Relaxed structures from a DFT study of Hf on Si's site next to interstitial Cu in SiO2 (P3221)

They can include metastable forms, forms that only their symmetry keeps from distorting, and reference structures, such as a clean host or a free molecule. Many lattices were held, and may come from another functional. Learned potentials proposed many of the starting structures, and made any amorphous part.

A supercell with the defect (1 Cu, 1 Hf, 96 O and 47 Si atoms, net moment 1 μB), relaxed in HSE06:
145
Lattice="-12.2981 4.2602 0 -2.4596 -12.7805 0 7.3788 4.2602 10.8321" pbc="T T T"
Si -8.545 -6.293 0.006
Si -8.533 2.261 0.014
Si -10.99 -1.961 0.064
Si -6.057 -2.035 0.054
O -2.133 -6.274 0.437
O -11.96 2.824 0.444
O -4.578 -10.298 0.564
O -12.019 -5.981 0.633
O -7.094 -6.053 0.663
O -9.544 -1.694 0.741
O -4.629 -1.745 0.734
O -7.077 2.479 0.662
O -2.159 -11.049 1.138
O -4.618 -6.821 1.102
O -4.576 1.843 1.097
O -9.573 -6.772 1.154
O -7.082 -2.589 1.177
O -11.998 -2.498 1.204
O -2.105 -2.34 1.186
O -9.571 1.836 1.167
Si -11.094 2.127 1.625
Si -1.238 -6.716 1.705
Si -3.626 -10.82 1.76
Si -11.028 -6.505 1.792
Si -6.041 -6.525 1.79
Si -8.509 -2.262 1.835
Si -6.006 2.054 1.782
O 0.424 -3.484 1.942
Si -3.557 -2.191 1.861
O -1.694 -8.149 2.3
O -11.593 -7.873 2.423
O -1.715 0.592 2.407
O -6.555 -7.876 2.492
O -9.086 -3.577 2.536
O -3.984 -3.62 2.473
O -6.422 0.645 2.454
O -1.43 -5.661 2.885
O -5.889 -5.376 2.908
O 1.291 -1.142 2.907
O -3.605 -9.745 2.963
O -10.927 -5.396 2.958
O -8.295 -1.103 2.973
O -5.972 3.16 2.953
O -3.55 -1.098 3.054
Si -2.611 -8.621 3.548
Si -7.526 -8.471 3.629
Si -4.925 -4.288 3.597
Hf -0.33 -4.247 3.601
Si -7.288 -0.001 3.621
Si -2.64 0.099 3.638
Si -10.048 4.23 3.564
Si -10.041 -4.25 3.651
Cu -10.022 0.015 3.663
O -3.506 -7.45 4.193
O -8.491 -7.332 4.229
O -3.593 1.283 4.183
O -11.024 -3.154 4.301
O -5.865 -3.16 4.263
O -1.375 -2.807 4.335
O -8.29 1.089 4.302
O 1.312 1.051 4.292
O -1.678 -9.212 4.722
O -9.052 3.574 4.656
O -4.016 -4.952 4.751
O -9.091 -4.859 4.804
O -6.407 -0.651 4.773
O -4.18 3.721 4.841
O -1.741 -0.335 4.915
O 0.431 -5.059 5.237
Si -3.557 -6.363 5.384
Si -8.547 -6.242 5.421
Si -5.974 -2.061 5.427
Si 1.265 2.203 5.416
Si -8.515 2.274 5.414
Si -3.644 2.319 5.424
Si -1.22 -1.745 5.514
Si 1.202 -6.409 5.574
O -7.083 -6.021 6.047
O -9.571 -1.849 6.034
O 0.31 -1.622 6.024
O 2.738 2.425 6.023
O -2.115 -6.198 6.079
O -4.565 -1.785 6.131
O -2.198 2.528 6.097
O -7.102 2.575 6.107
O -4.625 -6.823 6.506
O -7.07 -2.551 6.497
O 2.721 -2.5 6.507
O -4.652 1.772 6.56
O 0.259 1.774 6.603
O -7.083 6.026 6.581
O 0.337 -7.093 6.761
O -2.079 -2.245 6.788
Si -6.053 -6.522 7.187
Si -8.519 -2.329 7.158
Si 1.278 -2.205 7.177
Si -6.083 2.04 7.245
Si -1.201 1.992 7.247
Si 3.747 1.992 7.2
Si -1.13 -6.645 7.281
Si -3.584 -2.195 7.337
O -9.048 -3.7 7.805
O 0.721 -3.566 7.814
O -4.031 -3.625 7.91
O -1.725 0.604 7.873
O 3.273 0.608 7.867
O -6.615 0.651 7.857
O -4.129 4.915 7.89
O -1.725 -7.966 7.969
O 3.868 -5.464 8.301
O -5.928 -5.374 8.31
O 3.763 3.137 8.333
O -1.038 -5.437 8.352
O 1.389 -1.117 8.362
O -5.987 3.152 8.404
O -3.651 -1.086 8.507
O -1.131 3.064 8.454
Si 2.248 -8.499 8.95
Si -5.02 -4.255 9.018
Si -0.151 -4.248 8.98
Si -7.559 -0.036 8.972
Si 2.344 -0.01 9.027
Si -2.621 0.013 9.081
Si -0.201 4.2 9.111
Si -5.054 4.294 9.058
O 1.347 -7.322 9.577
O 3.702 -3.21 9.556
O -5.968 -3.116 9.646
O -1.109 -3.162 9.687
O 1.444 1.134 9.71
O -5.982 5.434 9.717
O -1.126 5.357 9.735
O -3.493 1.177 9.751
O 0.846 -4.824 10.115
O 5.601 3.682 10.133
O -4.094 -4.883 10.176
O 3.276 -0.679 10.158
O -6.64 -0.64 10.152
O -1.651 -0.64 10.193
O -4.113 3.653 10.196
O 0.731 3.591 10.279
Si 1.34 -6.216 10.749
Si 3.737 -2.109 10.735
Si -6.085 -2.002 10.809
Si 6.237 2.372 10.799
